First-principles data

When an O atom (bonded to 1 Ga and 2 Zn; 2.93 Å from the defect) at interstitial H (charge -1; as a hydroxyl; nearest metals In at 2.7 Å, Zn at 2.7 Å, Ga at 2.8 Å, Zn at 2.8 Å and Zn at 3.3 Å) in amorphous In-Ga-Zn oxide (In:Ga:Zn = 5:1:6) is calculated with LAK on r2SCAN geometries (remark: such values missed their lab check; a learned potential made the glass; it may ionize in a larger cell; metals trap two of the electrons, and in HSE06 such forms are almost never as stable as charge +1), the quadrupole coupling C_Q of ¹⁷O is 4.91 MHz.
We ran r2SCAN on an O atom (bonded to 2 Ga and 1 Zn; 3.01 Å from the defect) at interstitial H (charge -1; as H on metal; nearest metals Zn at 1.6 Å, Zn at 1.8 Å, Ga at 3.2 Å, Ga at 3.4 Å and Zn at 3.5 Å) in gallium zinc oxide (amorphous, 1 Ga per 2 Zn) (remark: such values missed their lab check; a learned potential made the glass; usually not the lowest form at this charge; includes a lasting rearrangement of the glass) and found that its quadrupole coupling C_Q of ¹⁷O is 4.96 MHz and its field-gradient asymmetry η is 0.82.
We ran r2SCAN on an O atom (bonded to 1 In and 2 Ga; 3.83 Å from the defect) (the lower in coupling of 2 such) at an O vacancy holding one H (charge +1; as H on metal; the missing O was bonded to 1 In, 1 Ga and 1 Zn; nearest metals Ga at 1.8 Å, In at 2.1 Å, Zn at 2.3 Å, Ga at 3.1 Å and In at 3.7 Å) in In-Ga-Zn oxide (amorphous, 3:2:1 metal atomic ratio) (remark: such values missed their lab check; a learned potential made the glass) and found that its quadrupole coupling C_Q of ¹⁷O is 5.10 MHz and its field-gradient asymmetry η is 0.18.
When an O atom (bonded to 3 Ga; 2.34 Å from the defect) at an O vacancy holding one H (charge -1; as H on metal; the missing O was bonded to 2 Ga and 2 Zn; nearest metals Zn at 1.6 Å, Ga at 1.8 Å, Ga at 2.1 Å, Zn at 2.2 Å and Ga at 3.2 Å) in gallium zinc oxide (amorphous, 5 Ga per 1 Zn) is calculated with HSE06 on r2SCAN geometries (remark: such values missed their lab check; a learned potential made the glass; metals trap two of the electrons), the quadrupole coupling C_Q of ¹⁷O is -5.90 MHz.
When an O atom (bonded to 2 Ga; to 3 Ga without the defect; 2.49 Å from the defect) at an O vacancy (charge +2; the missing O was bonded to 2 Ga; nearest metals Ga at 2.5 Å, Ga at 2.9 Å, Ga at 3.2 Å, Ga at 3.4 Å and Ga at 3.6 Å) in Ga2O3 in the amorphous phase is calculated with HSE06 on r2SCAN geometries (remark: such values missed their lab check; a learned potential made the glass; includes a lasting rearrangement of the glass), the quadrupole coupling C_Q of ¹⁷O is 5.66 MHz.
When an O atom (bonded to 1 Ga and 3 Zn at 1.91 to 2.07 Å) in In-Ga-Zn oxide (amorphous, 1:3:6 metal atomic ratio) (sample 5, generated by quenching, no defect introduced) is calculated with LAK on r2SCAN geometries (remark: such values missed their lab check; a learned potential made the glass), the quadrupole coupling C_Q of ¹⁷O is -1.85 MHz.
We ran LAK on r2SCAN geometries on an O atom (bonded to 3 Ga; 3.14 Å from the defect) at an O vacancy holding two H (charge 0; as two H on metals; the missing O was bonded to 3 Ga; nearest metals Ga at 1.6 Å, Ga at 2.1 Å, Ga at 2.4 Å, In at 3.3 Å and Ga at 3.4 Å) in indium gallium oxide (amorphous, 1 In per 1 Ga) (remark: such values missed their lab check; a learned potential made the glass; includes a lasting rearrangement of the glass) and found that its quadrupole coupling C_Q of ¹⁷O is 4.83 MHz.
When an O atom (bonded to 3 Ga; 3.87 Å from the defect) at interstitial H (charge +1; as a hydroxyl; nearest metals Ga at 2.3 Å, Ga at 2.4 Å, In at 2.8 Å, Ga at 3.0 Å and Ga at 3.0 Å) in indium gallium oxide (amorphous, 1 In per 2 Ga) is calculated with HSE06 on r2SCAN geometries (remark: such values missed their lab check; a learned potential made the glass), the quadrupole coupling C_Q of ¹⁷O is 6.45 MHz.
We ran r2SCAN on an O atom (neighbours Ga at 2.04 Å (which has 5 O), In at 2.19 Å (4 O), In at 2.20 Å (4 O), In at 2.21 Å (5 O); 2.54 Å from the defect) at an O vacancy with one H 2.5 Å away (charge -1; as H on metal; the missing O was bonded to 4 In; the metals nearest to the vacant site are In at 1.9 Å, In at 2.0 Å, In at 2.0 Å, In at 2.4 Å and In at 3.7 Å) in amorphous In-Ga-Zn oxide (In:Ga:Zn = 4:1:1) (remark: such values missed their lab check; a learned potential made the glass; the structure isn't a minimum in HSE06; it may ionize in a larger cell; metals trap two of the electrons, and in HSE06 such forms are almost never as stable as charge +1; includes a lasting rearrangement of the glass) and found that its quadrupole coupling C_Q of ¹⁷O is -2.69 MHz and its field-gradient asymmetry η is 0.32.
When an O atom (bonded to 3 In and 1 Zn; 3.43 Å from the defect) at an O vacancy holding two H (charge +2; as one H on metal and a hydroxyl; the missing O was bonded to 3 In and 1 Zn; nearest metals In at 2.1 Å, In at 2.1 Å, In at 2.6 Å, Zn at 2.9 Å and In at 3.2 Å) in indium zinc oxide (amorphous, 2 In per 1 Zn) is calculated with r2SCAN (remark: such values missed their lab check; a learned potential made the glass), the quadrupole coupling C_Q of ¹⁷O is 2.91 MHz and the field-gradient asymmetry η is 0.28.
We ran HSE06 on r2SCAN geometries on an O atom (neighbours Ga at 1.80 Å (which has 4 O), Ga at 1.89 Å (5 O), In at 2.13 Å (6 O); 3.46 Å from the defect) at an O vacancy holding one H (charge +1; as H on metal; the missing O was bonded to 1 In, 2 Ga and 1 Zn; nearest metals Ga at 1.8 Å, Zn at 1.8 Å, In at 2.2 Å, Ga at 2.9 Å and In at 3.7 Å) in In-Ga-Zn oxide (amorphous, 2:1:1 metal atomic ratio) (remark: such values missed their lab check; a learned potential made the glass) and found that its quadrupole coupling C_Q of ¹⁷O is 4.63 MHz and its field-gradient asymmetry η is 0.57.
When an O atom (bonded to 3 In and 1 Ga; 2.94 Å from the defect) at interstitial H (charge +1; as a hydroxyl; nearest metals In at 2.6 Å, In at 2.6 Å, In at 2.8 Å, Ga at 2.8 Å and Ga at 3.0 Å) in indium gallium oxide (amorphous, 2 In per 1 Ga) is calculated with HSE06 on r2SCAN geometries (remark: such values missed their lab check; a learned potential made the glass), the quadrupole coupling C_Q of ¹⁷O is -2.71 MHz.
When an O atom (bonded to 4 In; 3.97 Å from the defect) at an O vacancy (charge +2; the missing O was bonded to 3 In; nearest metals In at 2.2 Å, In at 2.4 Å, In at 2.6 Å, In at 3.0 Å and In at 3.4 Å) in In2O3 in the amorphous phase is calculated with LAK on r2SCAN geometries (remark: such values missed their lab check; a learned potential made the glass), the quadrupole coupling C_Q of ¹⁷O is 1.91 MHz.
We ran r2SCAN with semicore states on an O atom (bonded to 3 Ga at 1.88 to 1.90 Å) in In-Ga-Zn oxide (amorphous, 1:4:1 metal atomic ratio) (sample 6, generated by quenching, no defect introduced) (remark: such values missed their lab check; a learned potential made the glass) and found that its quadrupole coupling C_Q of ¹⁷O is 6.23 MHz.
When an O atom (of a hydroxyl; neighbours Zn at 2.01 Å (which has 3 O), In at 2.12 Å (5 O), In at 2.62 Å (7 O); H at 0.993 Å; 0.99 Å from the defect) at an O vacancy holding two H (charge +2; as one H on metal and a hydroxyl; the missing O was bonded to 1 In and 3 Zn; nearest metals Zn at 1.9 Å, Zn at 2.0 Å, In at 2.2 Å, Zn at 2.2 Å and Zn at 2.8 Å) in indium zinc oxide (amorphous, 1 In per 2 Zn) is calculated with r2SCAN (remark: such values missed their lab check; a learned potential made the glass; the sign means little, as η is near 1), the quadrupole coupling C_Q of ¹⁷O is 4.69 MHz and the field-gradient asymmetry η is 0.92.
We ran HSE06 on r2SCAN geometries on an O atom (bonded to 3 Ga; 3.81 Å from the defect) at an O vacancy (charge +2; the missing O was bonded to 2 In and 2 Ga; nearest metals Ga at 1.7 Å, Ga at 2.2 Å, In at 2.5 Å, In at 2.9 Å and Ga at 3.1 Å) in amorphous In-Ga oxide (In:Ga = 1:5) (remark: such values missed their lab check; a learned potential made the glass; includes a lasting rearrangement of the glass) and found that its quadrupole coupling C_Q of ¹⁷O is 5.14 MHz.
When an O atom (bonded to 2 Ga and 1 Zn; 2.85 Å from the defect) (the higher in coupling of 2 such) at interstitial H (charge -1; as a hydroxyl; nearest metals Zn at 2.5 Å, Ga at 2.5 Å, Zn at 2.6 Å, Ga at 2.7 Å and Zn at 2.8 Å) in In-Ga-Zn oxide (amorphous, 1:1:2 metal atomic ratio) is calculated with HSE06 on r2SCAN geometries (remark: such values missed their lab check; a learned potential made the glass; metals trap two of the electrons, and in HSE06 such forms are almost never as stable as charge +1; includes a lasting rearrangement of the glass), the quadrupole coupling C_Q of ¹⁷O is 6.17 MHz.
When an O atom (bonded to 3 In and 1 Ga at 2.12 to 2.21 Å) in amorphous In-Ga oxide (In:Ga = 3:1) (defect-free, quenched sample 6) is calculated with r2SCAN with semicore states (remark: such values missed their lab check; a learned potential made the glass), the quadrupole coupling C_Q of ¹⁷O is -3.41 MHz.
We ran LAK on r2SCAN geometries on an O atom (bonded to 1 Ga and 2 Zn; 3.13 Å from the defect) at interstitial H (charge -1; as a hydroxyl; nearest metals Zn at 2.5 Å, Zn at 2.6 Å, In at 2.8 Å, Ga at 2.9 Å and Zn at 3.1 Å) in underdense amorphous InGaZnO4 of density 5.24 g/cm³ (remark: such values missed their lab check; a learned potential made the glass; the structure isn't a minimum in HSE06; metals trap two of the electrons, and in HSE06 such forms are almost never as stable as charge +1) and found that its quadrupole coupling C_Q of ¹⁷O is 4.36 MHz.
We ran LAK on r2SCAN geometries on an O atom (bonded to 2 Ga and 1 Zn; 3.87 Å from the defect) at interstitial H (charge +1; as a hydroxyl; nearest metals Zn at 2.5 Å, Ga at 2.5 Å, Zn at 2.5 Å, Zn at 2.6 Å and Ga at 2.8 Å) in gallium zinc oxide (amorphous, 1 Ga per 1 Zn) (remark: such values missed their lab check; a learned potential made the glass; includes a lasting rearrangement of the glass) and found that its quadrupole coupling C_Q of ¹⁷O is 3.87 MHz.
We ran LAK on r2SCAN geometries on an O atom (bonded to 1 In and 2 Ga; 3.78 Å from the defect) at interstitial H (charge -1; as a hydroxyl; nearest metals Zn at 2.3 Å, Zn at 2.4 Å, Ga at 2.6 Å, In at 2.6 Å and In at 3.0 Å) in amorphous In-Ga-Zn oxide (In:Ga:Zn = 1:3:2) (remark: such values missed their lab check; a learned potential made the glass; metals trap two of the electrons, and in HSE06 such forms are almost never as stable as charge +1) and found that its quadrupole coupling C_Q of ¹⁷O is 4.60 MHz.
When an O atom (bonded to 1 In and 3 Ga at 1.88 to 2.55 Å) in In-Ga-Zn oxide (amorphous, 2:3:1 metal atomic ratio) (sample 3, generated by quenching, no defect introduced) is calculated with r2SCAN with semicore states (remark: such values missed their lab check; a learned potential made the glass), the quadrupole coupling C_Q of ¹⁷O is 4.63 MHz.
We ran HSE06 on r2SCAN geometries on an O atom (bonded to 2 Ga and 2 Zn; 2.90 Å from the defect) at an O vacancy holding one H (charge -1; as H on metal; the missing O was bonded to 2 Ga and 1 Zn; nearest metals Ga at 1.4 Å, Zn at 1.8 Å, Ga at 2.2 Å, Ga at 3.1 Å and Ga at 3.2 Å) in amorphous Ga-Zn oxide (Ga:Zn = 2:1) (remark: such values missed their lab check; a learned potential made the glass; metals trap two of the electrons) and found that its quadrupole coupling C_Q of ¹⁷O is -4.86 MHz.
We ran r2SCAN on an O atom (bonded to 1 In and 3 Zn; 3.50 Å from the defect) at an O vacancy (charge 0; the missing O was bonded to 1 In and 3 Zn; nearest metals In at 1.7 Å, Zn at 1.8 Å, Zn at 2.1 Å, Zn at 2.5 Å and In at 3.3 Å) in indium zinc oxide (amorphous, 1 In per 3 Zn) (remark: such values missed their lab check; a learned potential made the glass; it may ionize in a larger cell) and found that its quadrupole coupling C_Q of ¹⁷O is -2.47 MHz and its field-gradient asymmetry η is 0.84.